We ran PBEsol on HSE06 geometries on a cadmium substitutional in diamond cubic silicon [Fd-3m] (charge +1, spin 3/2, about Td symmetry, nucleus: Si with 4 Si at 2.33 to 2.36 Å, 3.89 Å from the atom with the most spin, mean of 12 alike) and found that its atomic spin population (Voronoi partitioning) is 0.035 electrons.
When a hydrogen interstitial paired with oxygen on the carbon site in 4H-silicon carbide (4H polytype, charge 0, spin 1/2, on the quasi-cubic site of C, about C1 symmetry, nucleus: Si with 1 H at 1.74 Å and 3 C at 1.86 to 1.89 Å, with the most spin) is calculated with DD-PBE0 on HSE06 geometries (remark: this charge is never the stable one), the atomic spin population (Voronoi partitioning) is 0.286 electrons.
When a cobalt interstitial in baddeleyite-type hafnia (charge +2, spin 1/2, about Ci symmetry, nucleus: Hf with 7 O at 2.05 to 2.23 Å and 1 Co at 2.53 Å, 2.53 Å from the atom with the most spin, mean of 2 alike) is calculated with PBEsol on HSE06 geometries, the atomic spin population (Voronoi partitioning) is -0.006 electrons.
We ran PBEsol on HSE06 geometries on a copper interstitial in alpha-quartz silica (charge 0, spin 1/2, about C2 symmetry, nucleus: Si with 4 O at 1.64 to 1.71 Å and 1 Cu at 2.33 Å, 2.33 Å from the atom with the most spin) (remark: this charge is never the stable one) and found that its atomic spin population (Voronoi partitioning) is 0.149 electrons.